DFT results

ethylenediamine-mediated aqueous-phase reaction of H2O with the silicon cluster model Si(SiH3)(OH)2-SiH3 that breaks the Si–Si bond, 3 additional explicit water molecules, 1 M etchant, associative mechanism / ωB97M-V/C-PCM//B3LYP-D4 (remark: this method missed its lab check; the change with temperature is unreliable) / log10 of the Eyring rate per bond in s⁻¹ (80 °C, 1 mol/L of etchant): 3.3
clean Cu(111), trimethylamine adsorbed, lateral cell area 0.88 nm², under 10 Pa of gas / transition-state theory on r2SCAN+rVV10 / log10 of the equilibrium fractional coverage by the intact molecule, ignoring reactions (250 °C): -3.1
elemental silicon (Fd-3m, #227), decohesion between adjacent (110) planes, stepped cut, 7.69 × 10.88 Å cell / PBEsol on rescaled r2SCAN geometries (remark: not checked against measurements) / relaxed work of separation (both faces together, for the lowest structure found in r2SCAN): 3.06 J/m²
second transition state in the aqueous oxidation of the Si-C bond of SiF3-CH3 (a cluster model of a low-k organosilicate) by H2SO5, 3 further explicit waters, etchant at 1 mol/L, its parts already together, multistep oxidation; at this point: C-O forms, Si-C breaks, O-O breaks and H transfer / ωB97M-V/SMD//B3LYP-D4 (remark: probably too high, as this functional overestimates saddles with a long O-O bond) / Si-C Wiberg bond order (bond to the leaving group): 0.51 / intrinsic atomic orbital charge on the central Si: 1.97 e / intrinsic atomic orbital charge on the leaving C: -0.79 e
hafnium zirconate (P-1, #2), Zr-site Al, ordered phase of the alloy / hybrid DFT (HSE06) (remark: the host's gap may be too narrow; not checked against measurements) / transition level above valence band (+1/-1): 1.25 eV / transition level below conduction band (+1/-1): 4.19 eV
o-hafnium dioxide (Pca21, #29), Ru interstitial, under the most favourable growth conditions for the dopant, Δμ_Ru = 0 eV relative to the elemental phase / r2SCAN with HSE06 band edges (remark: a lower state may be missing; not checked against measurements) / formation energy with Fermi level in mid gap: 5.29 eV
rock-salt MgO with 2 Be for Mg in 16 formula units, one quasi-random cell, (001) film clamped to the lattice of NbN, space group P1, pseudocubic axes a ≤ b / DFT (PBEsol) (remark: not checked against measurements) / lattice constant a: 4.376 Å / lattice constant b: 4.391 Å / lattice constant c: 4.068 Å / volume per formula unit: 19.54 Å³ / largest deviation of a cell angle from 90°: 0.6 degrees
intermediate of the gas-phase oxidative addition CoCp(CO) + Si2H6 → Co(SiH3)2Cp(CO), spin triplet, original bonds retained alongside the new ones / PBE0-D3(BJ)//ωB97X-D3(BJ) (remark: not checked against measurements) / enthalpy at 298 K relative to the separated reactants: -37.8 kJ/mol
an adlayer of SiCl on Si-terminated C49-TiSi2(021) (axes a < c < b), 1.36 nm² cell / optB88-vdW//rev-vdW-DF2 (remark: not checked against measurements; the surface itself rearranges) / mean formation energy per adsorbate (5.2 per nm², against SiH4(g), HCl(g) and H2(g)): -1.30 eV / mean formation energy per adsorbate (8.1 per nm², against SiH4(g), HCl(g) and H2(g)): -1.18 eV
amorphous oxide of In and Ga in the atomic ratio 1:1, O atom (bonded to 1 In and 2 Ga; 2.74 Å from the defect) (the lower in shift of 2 such) at an O vacancy (charge 0; the missing O was bonded to 1 In and 2 Ga; nearest metals Ga at 1.5 Å, Ga at 1.6 Å, In at 2.3 Å, In at 3.5 Å and Ga at 3.6 Å) / DFT (r2SCAN) (remark: not checked against measurements; a learned potential made the glass; includes a lasting rearrangement of the glass; with the core hole its sign may differ) / initial-state O 1s binding-energy shift (relative to its element's mean in the defect-free film): 0.18 eV / initial-state O 1s binding-energy shift (relative to the same atom without the defect): 0.23 eV
bare TiN(100), ordered monolayer of the phosphonic acid C2H7O3P (R-PO(OH)2 → RPO3H* + ½ H2, R = ethyl), 3.74 molecules per nm², 1 per cell / optB88-vdW on rev-vdW-DF2 geometries (remark: this kind of calculation missed its lab check; such changes were mostly too negative; noisy by about 0.05 eV) / change in work function on coating: 0.38 eV
clean β-Si3N4(0001) slab, Cl atom (bonded to Si of the surface; Cl-surface Si 2.02 Å; one of 3 alike) of the adsorbed product of the step HfCl3* → HfCl2* + Cl* (earlier: HfCl4 dissociates at its bond to Cl), at a coverage of 0.67/nm² / HSE06 ΔSCF on r2SCAN+rVV10 geometries (remark: its lab check passed, but had no case like this; the surface is metastable, as it has a lower form; the product may have lower forms) / core-level Cl 2p3/2 binding energy (from the vacuum level of the adsorbate-free surface, calibrated to one measured line): 204.51 eV
amorphous Al2O3 with an amorphous ZrO2 overlayer, Al atom (bonded to 1 H at 1.61 Å and 4 O at 1.79 to 1.96 Å; bonded to the added H; 1.1 Å into the amorphous Al2O3 from the interface) at interstitial H (charge -1; 2.0 Å into the amorphous Al2O3 from the interface) in a stack / r2SCAN ΔSCF on HSE06 geometries (remark: atoms' shifts narrowly missed their lab check; one small model of the interface; includes a wider rearrangement of the stack; the frozen core made Al's shifts 12% off in test molecules) / core-level Al 2p binding-energy shift (relative to the mean line inside the amorphous Al2O3 without the defect): -0.73 eV
gaseous tris(tert-butoxo)bismuth (Bi(OtBu)3), C atom (bonded to O and 3 C; one of 3 alike), gas phase, single molecule / PBEsol ΔSCF on r2SCAN+rVV10 geometries (remark: its lab check passed, but lacked some of these elements) / core-level C 1s binding energy (from the vacuum level, calibrated to one measured line): 291.74 eV / core-level C 1s binding-energy shift (relative to C bonded to 4 H in gaseous CH4): 0.90 eV
a-InGaZnO4 at a low density of 5.53 g/cm³, O atom (bonded to 1 In, 1 Ga and 2 Zn; to 1 In and 3 Zn without the defect; 3.68 Å from the defect) at an O vacancy holding one H (charge -1; as H on metal; the missing O was bonded to 1 Ga and 2 Zn; nearest metals Ga at 1.6 Å, Zn at 2.4 Å, Zn at 2.8 Å, Zn at 3.3 Å and Ga at 3.3 Å) / DFT (r2SCAN) (remark: not checked against measurements; a learned potential made the glass; metals trap two of the electrons, and in HSE06 such forms are almost never as stable as charge +1; without the cell's charged background, about 0.2 eV higher per unit of positive charge; with the core hole its sign may differ) / initial-state O 1s binding-energy shift (relative to its element's mean in the defect-free film): -0.09 eV / initial-state O 1s binding-energy shift (relative to the same atom without the defect): -0.86 eV
wurtzite GaN with Sc on 33.3% of the cation sites, stress-free, one quasi-random Ga32Sc16N48 cell, single domain / DFT (r2SCAN) (remark: not checked against measurements) / piezoelectric constant e33: 1.64 C/m² / piezoelectric constant e31: -0.52 C/m² / piezoelectric constant e15: -0.24 C/m² / piezoelectric constant e31,f of a clamped film: -1.36 C/m²